crystal & space group & case & functional & remark & result \\
\hline
TaP & I41md & +1.6% uniaxial strain along [110] & LAK & - & energy relative to the unstrained cell 5.079 meV/atom; uniaxial stress, positive in tension 6.114 GPa \\
monoclinic diindium trioxide (In$_2$O$_3$) & C2/m & (001) in-plane biaxial strain of -1.5% & DFT-PBEsol & - & energy relative to the unstrained cell 5.161 meV/atom; mean in-plane stress, positive in tension -4.332 GPa \\
SrNb2O6 & P-31m & -0.8% biaxial strain in the (0001) plane & DFT-PBEsol & - & energy relative to the unstrained cell 1.847 meV/atom; mean in-plane stress, positive in tension -2.428 GPa \\
rock-salt CdTe & Fm-3m & -1.5% biaxial strain in the (111) plane & PET-MAD-S 1.6 (machine-learned potential) & - & energy relative to the unstrained cell 3.549 meV/atom; mean in-plane stress, positive in tension -1.355 GPa \\
BaCaTi2O6 & Pmm2 & -1.2% biaxial strain in the (100) plane & DFT-PBEsol & - & energy relative to the unstrained cell 2.716 meV/atom; mean in-plane stress, positive in tension -3.178 GPa \\
cubic VGaF$_3$ & Pm$\bar{3}$m & (001) in-plane biaxial strain of +2% & SevenNet-0 (machine-learned potential) & - & energy relative to the unstrained cell 4.147 meV/atom; mean in-plane stress, positive in tension 2.276 GPa \\
tetragonal strontium tin oxide & I4/mcm & (001) in-plane biaxial strain of -3% & N12 & - & energy relative to the unstrained cell 22.91 meV/atom; mean in-plane stress, positive in tension -9.388 GPa \\
cubic AuCu & Pm$\bar{3}$m & (001) in-plane biaxial strain of -1.2% & SG4 & doubtful: the k-mesh, or the interpolation on it, may be too coarse & energy relative to the unstrained cell -1.407 meV/atom \\